Relaxed structures from a DFT study of Zn on Ga's site at the Sb core of the 30° Shockley partial in GaSb (F-43m)

They can include metastable forms and reference structures, such as a clean host or a free molecule. Learned potentials proposed many of the starting structures, and made any amorphous part.

The defect in the dipole's cell (Ga287Sb288Zn), relaxed in r2SCAN:
576
Lattice="23.1983 -21.2788 1.0439 21.9976 21.2788 -0.9209 0 0 17.3492" pbc="T T T"
Sb 13.515 10.178 -0.388
Ga 31.075 11.073 -0.314
Sb 18.603 6.637 -0.199
Sb 26.129 6.625 -0.166
Ga 21.113 7.511 -0.165
Ga 28.624 7.507 -0.223
Sb 21.085 10.167 -0.179
Sb 28.592 10.158 -0.229
Ga 23.59 11.047 -0.174
Ga 16.04 11.052 -0.25
Sb 16.069 13.717 -0.22
Ga 26.091 14.59 -0.168
Sb 23.707 3.086 -0.079
Ga 18.667 3.983 -0.127
Ga 26.201 3.972 -0.106
Sb 23.592 13.703 -0.136
Ga 18.592 14.595 -0.147
Sb 26.122 17.242 -0.087
Sb 18.66 17.254 -0.057
Ga 16.466 0.45 0.05
Ga 21.182 18.154 -0.03
Sb 14.029 -0.481 0.137
Ga 23.827 0.432 0.052
Ga 14.031 -3.142 0.298
Ga 29.066 -3.096 0.265
Sb 31.693 -7.502 0.434
Sb 34.227 -3.877 0.434
Ga 11.61 -6.823 0.495
Ga 34.211 -6.564 0.535
Sb 11.625 -4.213 0.505
Sb 9.078 -7.575 0.641
Ga 6.602 -3.108 0.76
Ga 36.773 -3.038 0.929
Sb 6.679 -0.46 0.969
Ga 4.248 0.458 1.036
Sb 44.598 -0.458 1.183
Ga 42.123 0.445 1.25
Sb 4.59 3.106 1.314
Sb 36.936 -0.393 1.411
Ga 7.155 3.976 1.426
Sb 7.185 6.644 1.485
Ga 37.319 4.056 1.623
Sb 37.358 6.694 1.66
Ga 9.718 7.5 1.696
Sb 12.354 3.032 1.843
Sb 34.834 3.219 1.827
Ga 32.362 7.567 1.799
Sb 32.342 10.206 1.825
Ga 12.256 11.098 1.753
Ga 14.851 3.972 1.947
Sb 14.809 6.634 1.863
Sb 29.888 6.636 1.936
Sb 17.31 10.176 1.933
Ga 27.342 11.045 1.948
Sb 10.338 -0.636 1.989
Ga 29.949 3.981 2.005
Sb 22.373 6.626 2.013
Ga 17.324 7.515 1.954
Ga 24.874 7.507 2.004
Sb 24.843 10.161 1.991
Ga 19.825 11.053 1.986
Sb 19.84 13.713 2.025
Sb 27.337 13.695 1.98
Ga 22.35 14.598 2.042
Sb 32.521 -0.436 2.131
Sb 19.939 3.092 2.066
Sb 27.463 3.089 2.065
Ga 22.441 3.972 2.077
Sb 22.406 17.256 2.133
Ga 24.913 18.158 2.109
Sb 25.131 -0.453 2.211
Ga 12.719 0.406 2.241
Ga 20.093 0.442 2.241
Ga 27.623 0.435 2.168
Sb 17.607 -0.448 2.286
Sb 20.268 -18.167 2.385
Ga 22.773 -17.27 2.352
Sb 22.84 -14.613 2.435
Ga 25.354 -13.73 2.448
Ga 22.833 -6.642 2.441
Sb 22.77 -3.986 2.37
Ga 17.75 -3.102 2.394
Ga 25.273 -3.106 2.375
Ga 17.853 -13.708 2.497
Sb 17.856 -11.058 2.522
Sb 25.374 -11.069 2.477
Ga 20.355 -10.177 2.475
Ga 27.888 -10.187 2.523
Sb 20.331 -7.523 2.456
Sb 27.879 -7.527 2.495
Ga 15.312 -6.657 2.534
Sb 15.268 -4.004 2.479
Sb 30.353 -3.979 2.478
Ga 32.863 -3.054 2.53
Ga 30.395 -6.639 2.577
Ga 10.337 -3.216 2.594
Sb 32.943 -11.097 2.685
Ga 12.85 -10.217 2.661
Sb 12.833 -7.576 2.69
Sb 35.477 -7.5 2.739
Ga 34.811 0.706 2.663
Ga 7.828 -6.684 2.824
Sb 7.84 -4.046 2.884
Ga 38.01 -6.654 2.981
Zn 8.117 0.459 3.003
Sb 38.066 -3.992 3.071
Ga 40.614 -3.127 3.164
Sb 3.065 -0.454 3.218
Ga 0.591 0.451 3.286
Sb 40.89 -0.472 3.403
Ga 38.422 0.394 3.509
Sb 8.442 3.028 3.566
Sb 38.542 3.085 3.736
Ga 36.114 7.56 3.848
Ga 10.964 3.896 3.915
Sb 11.004 6.584 3.894
Ga 33.629 4.172 3.987
Sb 33.592 6.779 3.98
Ga 13.515 7.508 4.004
Sb 13.52 10.186 3.95
Ga 31.094 11.062 4.018
Sb 18.595 6.63 4.14
Ga 28.635 7.52 4.11
Sb 28.598 10.171 4.106
Ga 16.04 11.064 4.089
Sb 16.061 13.73 4.122
Sb 16.144 3.091 4.159
Sb 31.21 3.092 4.158
Ga 18.658 3.972 4.214
Ga 26.204 3.971 4.229
Sb 26.141 6.627 4.168
Ga 21.106 7.508 4.173
Sb 21.085 10.166 4.157
Ga 23.591 11.05 4.162
Sb 23.603 13.708 4.198
Ga 18.584 14.598 4.197
Ga 26.107 14.598 4.165
Sb 26.161 17.255 4.246
Ga 31.278 0.41 4.31
Sb 23.712 3.088 4.255
Sb 18.641 17.257 4.295
Ga 21.16 18.153 4.314
Sb 28.807 -0.454 4.392
Sb 21.393 -0.449 4.395
Ga 16.284 0.445 4.425
Ga 23.878 0.436 4.372
Sb 24.008 -18.163 4.514
Ga 26.537 -17.275 4.528
Ga 21.509 -3.103 4.529
Sb 13.785 -0.475 4.533
Ga 19.025 -17.273 4.571
Sb 19.089 -14.615 4.647
Sb 26.605 -14.613 4.619
Ga 21.59 -13.726 4.61
Sb 21.604 -11.067 4.642
Ga 24.111 -10.185 4.641
Sb 24.091 -7.528 4.62
Ga 26.602 -6.65 4.648
Ga 19.077 -6.644 4.626
Sb 19.017 -3.991 4.559
Sb 26.544 -3.994 4.567
Ga 14.002 -3.123 4.643
Ga 29.051 -3.1 4.609
Ga 29.129 -13.726 4.685
Sb 29.159 -11.06 4.706
Ga 16.607 -10.18 4.701
Sb 16.583 -7.531 4.688
Sb 14.121 -11.085 4.795
Ga 31.685 -10.179 4.827
Sb 31.699 -7.501 4.77
Ga 11.544 -6.639 4.842
Sb 11.511 -3.971 4.843
Sb 34.247 -3.879 4.768
Ga 34.22 -6.566 4.869
Sb 9.07 -7.569 4.971
Ga 6.662 -3.104 5.108
Ga 36.817 -3.081 5.245
Sb 6.923 -0.455 5.183
Ga 34.899 0.7 5.177
Ga 4.438 0.438 5.352
Sb 44.514 -0.457 5.553
Ga 42.036 0.448 5.637
Sb 4.611 3.105 5.638
Sb 37.182 -0.463 5.694
Ga 7.158 3.993 5.681
Sb 7.192 6.653 5.816
Ga 37.347 4.06 5.918
Sb 37.368 6.697 5.994
Ga 9.725 7.501 6.021
Sb 34.876 3.198 6.077
Ga 12.256 11.1 6.09
Sb 12.31 3.032 6.177
Sb 14.796 6.619 6.203
Ga 32.355 7.577 6.182
Sb 32.34 10.213 6.183
Ga 14.834 3.949 6.292
Ga 29.94 3.986 6.305
Sb 22.375 6.626 6.347
Sb 29.881 6.641 6.274
Ga 17.315 7.505 6.292
Ga 24.876 7.504 6.336
Sb 17.306 10.168 6.266
Sb 24.841 10.158 6.326
Ga 19.823 11.046 6.322
Ga 27.34 11.036 6.287
Sb 27.327 13.686 6.324
Sb 32.747 -0.379 6.412
Sb 19.945 3.092 6.4
Sb 27.457 3.089 6.406
Ga 22.445 3.971 6.413
Sb 19.844 13.706 6.358
Ga 22.354 14.595 6.374
Ga 24.919 18.159 6.428
Ga 20.12 0.442 6.537
Sb 22.412 17.253 6.459
Sb 17.64 -0.453 6.555
Sb 25.096 -0.456 6.577
Ga 27.575 0.435 6.551
Sb 20.252 -18.166 6.728
Ga 22.762 -17.268 6.691
Sb 22.767 -3.989 6.713
Ga 17.753 -3.107 6.717
Ga 25.268 -3.109 6.716
Sb 22.835 -14.61 6.774
Ga 17.86 -13.705 6.829
Ga 25.348 -13.722 6.783
Sb 25.375 -11.062 6.813
Ga 20.356 -10.176 6.816
Sb 20.328 -7.523 6.8
Sb 27.889 -7.516 6.831
Ga 22.83 -6.644 6.783
Sb 15.273 -4.011 6.797
Sb 30.377 -3.957 6.809
Ga 12.553 0.424 6.751
Sb 17.858 -11.056 6.862
Ga 27.891 -10.178 6.863
Ga 15.32 -6.663 6.859
Ga 30.409 -6.623 6.91
Ga 32.892 -3.015 6.852
Sb 32.945 -11.097 7.023
Ga 12.85 -10.219 6.961
Sb 12.836 -7.579 6.952
Sb 35.472 -7.499 7.082
Ga 10.303 -3.249 7.128
Ga 7.821 -6.718 7.166
Ga 38.001 -6.65 7.333
Sb 7.814 -4.081 7.251
Sb 38.045 -3.985 7.439
Ga 40.588 -3.115 7.516
Sb 3.1 -0.45 7.483
Ga 7.898 0.466 7.484
Ga 0.629 0.456 7.57
Sb 10.27 -0.658 7.745
Sb 40.767 -0.451 7.799
Ga 38.28 0.483 7.947
Sb 8.384 3.081 7.888
Sb 38.513 3.142 8.087
Sb 10.981 6.576 8.235
Ga 36.112 7.566 8.182
Ga 10.966 3.886 8.269
Ga 33.644 4.009 8.298
Sb 33.627 6.666 8.304
Ga 13.504 7.498 8.342
Sb 13.515 10.178 8.286
Sb 28.592 10.157 8.445
Ga 16.04 11.051 8.424
Ga 31.076 11.068 8.359
Sb 16.165 3.087 8.493
Sb 31.177 3.121 8.484
Ga 18.667 3.982 8.547
Sb 18.603 6.637 8.475
Sb 26.129 6.625 8.508
Ga 21.113 7.511 8.51
Ga 28.624 7.505 8.451
Sb 21.085 10.168 8.496
Ga 23.592 11.048 8.5
Sb 16.069 13.717 8.454
Sb 23.593 13.705 8.538
Ga 18.591 14.595 8.527
Ga 26.094 14.592 8.505
Ga 31.406 0.477 8.555
Sb 23.707 3.085 8.595
Ga 26.201 3.972 8.568
Sb 26.121 17.247 8.586
Sb 18.658 17.254 8.619
Ga 21.18 18.153 8.644
Sb 21.339 -0.45 8.745
Sb 28.913 -0.446 8.689
Ga 16.453 0.449 8.729
Ga 23.828 0.431 8.726
Sb 24.016 -18.16 8.842
Ga 26.542 -17.267 8.846
Sb 14.009 -0.48 8.813
Ga 19.021 -17.269 8.916
Sb 26.606 -14.608 8.948
Sb 19.002 -3.988 8.899
Sb 26.555 -3.985 8.902
Ga 21.496 -3.103 8.867
Ga 29.067 -3.096 8.94
Sb 19.084 -14.611 8.987
Ga 21.587 -13.725 8.95
Ga 29.131 -13.73 9.018
Sb 21.608 -11.067 8.979
Sb 29.159 -11.063 9.044
Ga 16.596 -10.185 9.039
Ga 24.114 -10.183 8.979
Sb 16.568 -7.533 9.029
Sb 24.1 -7.525 8.956
Ga 19.063 -6.643 8.966
Ga 26.61 -6.643 8.984
Ga 14.033 -3.142 8.974
Sb 14.098 -11.064 9.131
Sb 31.693 -7.502 9.11
Sb 34.227 -3.877 9.109
Ga 31.684 -10.18 9.164
Ga 11.61 -6.822 9.171
Ga 34.211 -6.563 9.21
Sb 11.623 -4.209 9.173
Sb 9.079 -7.58 9.31
Ga 6.611 -3.128 9.442
Ga 36.773 -3.037 9.603
Sb 6.65 -0.452 9.618
Ga 4.212 0.476 9.725
Sb 44.592 -0.458 9.86
Ga 42.119 0.446 9.926
Sb 4.569 3.119 9.984
Sb 36.935 -0.392 10.084
Ga 7.128 3.984 10.053
Sb 7.18 6.648 10.159
Ga 37.32 4.055 10.297
Sb 37.358 6.694 10.334
Ga 9.717 7.496 10.367
Ga 12.255 11.095 10.428
Sb 12.355 3.043 10.505
Sb 34.834 3.219 10.502
Sb 14.808 6.634 10.536
Ga 32.363 7.565 10.472
Sb 32.343 10.203 10.499
Ga 14.861 3.973 10.622
Sb 29.888 6.636 10.61
Ga 17.325 7.515 10.629
Sb 17.309 10.175 10.607
Ga 27.341 11.039 10.622
Sb 10.361 -0.673 10.674
Sb 19.94 3.092 10.74
Sb 27.464 3.089 10.74
Ga 29.949 3.98 10.68
Sb 22.372 6.626 10.688
Ga 24.874 7.505 10.678
Sb 24.842 10.159 10.665
Ga 19.824 11.052 10.661
Sb 19.84 13.712 10.7
Sb 27.332 13.69 10.655
Ga 22.35 14.597 10.717
Sb 32.52 -0.436 10.806
Ga 27.624 0.435 10.842
Ga 22.441 3.971 10.751
Sb 22.403 17.255 10.808
Ga 24.91 18.153 10.783
Sb 25.132 -0.453 10.884
Ga 12.731 0.435 10.932
Ga 20.093 0.442 10.914
Ga 22.771 -17.268 11.024
Sb 22.771 -3.987 11.044
Ga 25.273 -3.106 11.049
Sb 17.606 -0.449 10.958
Sb 20.266 -18.167 11.06
Sb 22.838 -14.611 11.109
Ga 25.351 -13.728 11.12
Ga 20.355 -10.178 11.149
Sb 20.332 -7.524 11.13
Ga 22.833 -6.643 11.116
Ga 17.752 -3.103 11.068
Ga 17.853 -13.709 11.171
Sb 17.857 -11.059 11.196
Sb 25.373 -11.068 11.152
Ga 27.887 -10.185 11.2
Sb 27.878 -7.526 11.171
Ga 15.315 -6.661 11.208
Sb 15.271 -4.006 11.152
Sb 30.353 -3.979 11.153
Ga 32.863 -3.053 11.205
Ga 12.851 -10.22 11.333
Ga 30.394 -6.639 11.252
Ga 10.336 -3.262 11.284
Ga 34.81 0.706 11.338
Sb 32.941 -11.1 11.361
Sb 12.835 -7.578 11.363
Sb 35.476 -7.503 11.414
Ga 7.828 -6.712 11.497
Sb 7.84 -4.071 11.558
Ga 38.008 -6.656 11.655
Sb 38.064 -3.993 11.746
Ga 8.107 0.45 11.675
Ga 40.611 -3.128 11.839
Sb 3.047 -0.458 11.898
Ga 0.576 0.454 11.964
Sb 40.885 -0.473 12.078
Ga 38.419 0.394 12.184
Sb 8.431 3.066 12.215
Sb 38.541 3.085 12.411
Ga 36.114 7.559 12.522
Ga 10.999 3.878 12.602
Sb 10.993 6.571 12.57
Sb 13.515 10.178 12.625
Ga 33.628 4.172 12.662
Sb 33.592 6.779 12.655
Ga 13.512 7.497 12.68
Ga 31.095 11.055 12.693
Sb 16.148 3.089 12.835
Sb 31.21 3.092 12.833
Sb 18.596 6.63 12.815
Sb 26.141 6.626 12.843
Ga 21.107 7.508 12.848
Ga 28.635 7.519 12.784
Sb 21.085 10.166 12.832
Sb 28.599 10.169 12.781
Ga 16.037 11.059 12.764
Ga 23.592 11.05 12.838
Sb 16.058 13.726 12.796
Ga 26.109 14.596 12.843
Sb 23.712 3.088 12.93
Ga 18.662 3.972 12.889
Ga 26.204 3.971 12.904
Sb 23.604 13.709 12.873
Ga 18.581 14.596 12.872
Sb 26.159 17.255 12.921
Ga 23.88 0.436 13.045
Ga 31.278 0.41 12.985
Sb 18.638 17.255 12.97
Ga 21.157 18.151 12.989
Sb 28.807 -0.454 13.066
Sb 21.395 -0.45 13.067
Ga 16.29 0.443 13.098
Sb 24.003 -18.162 13.19
Ga 19.024 -17.272 13.246
Ga 26.528 -17.266 13.206
Sb 19.019 -3.992 13.234
Sb 26.544 -3.993 13.242
Ga 21.51 -3.103 13.203
Sb 13.791 -0.477 13.213
Sb 19.088 -14.614 13.322
Sb 26.6 -14.608 13.295
Ga 21.589 -13.726 13.286
Sb 21.603 -11.067 13.317
Ga 24.11 -10.185 13.316
Sb 24.091 -7.528 13.295
Ga 19.078 -6.645 13.3
Ga 26.601 -6.649 13.324
Ga 14.008 -3.126 13.316
Ga 29.051 -3.099 13.284
Ga 29.126 -13.73 13.364
Sb 29.159 -11.063 13.382
Ga 16.608 -10.182 13.375
Sb 16.585 -7.533 13.362
Sb 31.698 -7.503 13.445
Sb 34.246 -3.88 13.443
Sb 14.122 -11.087 13.468
Ga 31.684 -10.181 13.503
Ga 11.549 -6.651 13.517
Ga 34.219 -6.567 13.544
Sb 11.521 -3.983 13.531
Sb 9.074 -7.577 13.649
Ga 6.673 -3.143 13.777
Ga 36.815 -3.081 13.92
Sb 6.92 -0.479 13.889
Ga 34.898 0.7 13.852
Ga 4.42 0.446 14.017
Sb 44.505 -0.459 14.23
Ga 42.028 0.448 14.312
Sb 4.601 3.106 14.315
Sb 37.181 -0.464 14.369
Ga 7.148 3.97 14.391
Sb 7.194 6.639 14.488
Ga 37.346 4.061 14.594
Sb 37.367 6.698 14.669
Ga 9.725 7.494 14.703
Sb 34.876 3.199 14.752
Ga 12.254 11.097 14.766
Sb 12.319 3.023 14.867
Sb 14.796 6.617 14.88
Sb 29.881 6.641 14.95
Ga 32.355 7.577 14.858
Sb 17.306 10.167 14.941
Sb 32.34 10.213 14.86
Ga 14.842 3.949 14.969
Ga 29.939 3.986 14.979
Sb 22.376 6.626 15.022
Ga 17.316 7.505 14.967
Ga 24.877 7.504 15.01
Sb 24.841 10.158 15.002
Ga 19.823 11.045 14.997
Ga 27.34 11.036 14.961
Sb 19.844 13.705 15.032
Sb 27.328 13.685 15.001
Ga 22.354 14.595 15.049
Sb 32.746 -0.379 15.087
Sb 19.946 3.092 15.076
Sb 27.456 3.089 15.081
Ga 22.446 3.972 15.087
Sb 22.412 17.253 15.132
Ga 24.92 18.158 15.108
Sb 17.649 -0.454 15.227
Ga 20.126 0.442 15.208
Ga 27.574 0.435 15.225
Sb 25.095 -0.456 15.251
Sb 20.251 -18.165 15.403
Ga 22.762 -17.267 15.37
Sb 22.833 -14.61 15.45
Sb 22.766 -3.988 15.388
Ga 17.755 -3.107 15.391
Ga 25.268 -3.108 15.391
Ga 12.564 0.414 15.432
Ga 17.859 -13.705 15.504
Ga 25.346 -13.722 15.463
Sb 17.858 -11.056 15.537
Sb 25.374 -11.061 15.489
Ga 20.356 -10.176 15.491
Ga 27.891 -10.179 15.539
Sb 20.328 -7.522 15.475
Sb 27.889 -7.516 15.506
Ga 15.322 -6.665 15.533
Ga 22.829 -6.643 15.458
Sb 15.275 -4.012 15.473
Sb 30.377 -3.957 15.483
Ga 32.892 -3.015 15.527
Ga 12.851 -10.223 15.635
Sb 12.84 -7.585 15.629
Ga 30.408 -6.623 15.584
Sb 32.944 -11.102 15.698
Sb 35.471 -7.501 15.756
Ga 7.823 -6.721 15.841
Ga 10.308 -3.255 15.81
Sb 7.818 -4.087 15.935
Ga 38 -6.651 16.007
Sb 38.045 -3.987 16.114
Ga 40.587 -3.116 16.191
Sb 3.101 -0.452 16.156
Ga 0.63 0.455 16.237
Ga 7.922 0.456 16.192
Sb 10.293 -0.668 16.423
Sb 40.766 -0.452 16.475
Ga 38.279 0.483 16.622
Sb 8.391 3.073 16.586
Sb 38.513 3.142 16.762
Sb 10.983 6.572 16.914
Ga 36.112 7.566 16.857
Ga 10.974 3.881 16.96
Ga 33.644 4.01 16.974
Sb 33.627 6.666 16.98
Ga 13.504 7.498 17.019
Ga 31.405 0.478 17.23
Sb 16.166 3.088 17.172
Sb 31.177 3.121 17.159
Sb 21.338 -0.45 17.421
Sb 28.912 -0.445 17.364
Sb 24.019 -18.162 17.518
Ga 26.547 -17.274 17.541
Ga 21.496 -3.103 17.542
Ga 19.021 -17.268 17.592
Sb 26.609 -14.613 17.624
Ga 21.587 -13.725 17.627
Sb 24.099 -7.524 17.632
Ga 19.062 -6.642 17.641
Sb 19.002 -3.987 17.575
Sb 26.555 -3.985 17.577
Sb 19.084 -14.61 17.663
Ga 29.135 -13.737 17.696
Sb 21.607 -11.066 17.655
Sb 29.16 -11.068 17.716
Ga 16.595 -10.184 17.714
Ga 24.114 -10.183 17.655
Sb 16.567 -7.532 17.705
Ga 26.61 -6.643 17.658
Sb 14.097 -11.064 17.807
Ga 31.683 -10.181 17.838
